Simulation summary

CaRhZn$_{2}$ intermetallic [R3m, rhombohedral], at the lattice parameters of CaAgZn$_{2}$; r2SCAN meta-GGA; electrical resistivity at 300 K 23.8 μΩ·cm
MgAl$_{2}$Si$_{2}$ (magnesium aluminum silicide) [P$\bar{3}$m1, trigonal]; DFT (PBEsol); electrical resistivity at 300 K 46.0 μΩ·cm
ZrPd$_{2}$Sn intermetallic [P6$_{3}$/mmc, hexagonal]; DFT (PBEsol); electrical resistivity at 300 K 40.8 μΩ·cm
VW$_{3}$CN$_{3}$ [P$\bar{6}$m2, hexagonal]; r2SCAN meta-GGA; electrical resistivity at 300 K 17.5 μΩ·cm
ordered Mg$_{0.2}$Zn$_{0.8}$ [I4/m, tetragonal]; r2SCAN meta-GGA; electrical resistivity at 300 K 9.9 μΩ·cm
Pt3Zn [I4/mmm], on the lattice of Ir3Zn; r2SCAN meta-GGA; electrical resistivity at 300 K 29.3 μΩ·cm
LiAg intermetallic [Fd$\bar{3}$m, cubic]; r2SCAN meta-GGA; electrical resistivity at 300 K 8.5 μΩ·cm
Mg$_{2}$Sc$_{2}$Zr intermetallic [I4/mmm, tetragonal]; r2SCAN meta-GGA; electrical resistivity at 300 K 36.8 μΩ·cm
ZrTa5Pt2 [P-4m2], on the lattice of TiTa5Pt2; DFT (PBEsol); electrical resistivity at 300 K 96.3 μΩ·cm
WRuPtNi intermetallic [I$\bar{4}$m2, tetragonal]; DFT (PBEsol); electrical resistivity at 300 K 19.6 μΩ·cm
Ca$_{2}$MgY intermetallic [P4mm, tetragonal]; r2SCAN meta-GGA; electrical resistivity at 300 K 43.7 μΩ·cm
LaNi4Al [Cmmm]; DFT (PBEsol); electrical resistivity at 300 K 18.3 μΩ·cm
Ti$_{3}$Te (titanium telluride) [Pm$\bar{3}$n, cubic]; DFT (PBEsol) (remark: doubtful); electrical resistivity at 300 K 88.0 μΩ·cm
Ta [Im-3m], -1.2% uniaxial strain along [111]; DFT (PBEsol); electrical resistivity at 300 K 12.6 μΩ·cm; vs measured: unstrained Ta (Im-3m): resistivity 12.4 μΩ cm (bulk)
ordered W$_{0.5}$Mo$_{0.5}$Si$_{0.5}$Ge$_{1.5}$ [Amm2, orthorhombic]; DFT (PBEsol); electrical resistivity at 300 K 23.2 μΩ·cm
ordered IrAl$_{0.5}$Ga$_{0.5}$ [Fm$\bar{3}$m, cubic], at the lattice parameters of Ir$_{2}$ZnGa; DFT (PBEsol); electrical resistivity at 300 K 8.2 μΩ·cm
Y$_{3}$AlN (yttrium aluminum nitride) [Pm$\bar{3}$m, cubic], +1.6% biaxial strain in (111), no Poisson relaxation; DFT (PBEsol); electrical resistivity at 300 K 24.8 μΩ·cm
IrAu3 [I4/mmm], on the lattice of IrPt3; DFT (PBEsol); electrical resistivity at 300 K 9.7 μΩ·cm
MoIr [P-6m2]; r2SCAN meta-GGA; electrical resistivity at 300 K 10.7 μΩ·cm
Cd$_{3}$Pd intermetallic [I4/mmm, tetragonal]; r2SCAN meta-GGA; electrical resistivity at 300 K 7.2 μΩ·cm
SrAg$_{5}$In intermetallic [I$\bar{4}$m2, tetragonal]; r2SCAN meta-GGA; electrical resistivity at 300 K 17.6 μΩ·cm
Ca$_{2}$Rh$_{3}$P (calcium rhodium phosphide) [R$\bar{3}$m, rhombohedral]; DFT (PBEsol); electrical resistivity at 300 K 35.0 μΩ·cm
Cu$_{2}$GaGe$_{3}$ (copper gallium germanide) [P$\bar{4}$m2, tetragonal]; DFT (PBEsol); electrical resistivity at 300 K 12.9 μΩ·cm
CaAg5Ga [I-4m2]; r2SCAN meta-GGA; electrical resistivity at 300 K 21.6 μΩ·cm
PtNi5Sn2 [I4/mmm]; DFT (PBEsol) (remark: doubtful); electrical resistivity at 300 K 34.0 μΩ·cm
Ta$_{2}$NbMo$_{5}$ intermetallic [C2/m, monoclinic]; r2SCAN meta-GGA; electrical resistivity at 300 K 5.5 μΩ·cm
ZrNi6Si4 [P-6m2]; r2SCAN meta-GGA; electrical resistivity at 300 K 44.7 μΩ·cm
Ni2GaAl [P63/mmc]; r2SCAN meta-GGA; electrical resistivity at 300 K 6.9 μΩ·cm
strontium disilicide [P6$_{3}$/mmc, hexagonal]; DFT (PBEsol); electrical resistivity at 300 K 28.6 μΩ·cm
ZnCo$_{3}$Al$_{2}$ intermetallic [P4/mmm, tetragonal]; DFT (PBEsol); electrical resistivity at 300 K 5.2 μΩ·cm
ZrNb2AlC2 [P63/mmc]; DFT (PBEsol); electrical resistivity at 300 K 17.8 μΩ·cm
ordered Mo$_{0.75}$W$_{0.25}$ [Pm$\bar{3}$n, cubic]; DFT (PBEsol); electrical resistivity at 300 K 19.0 μΩ·cm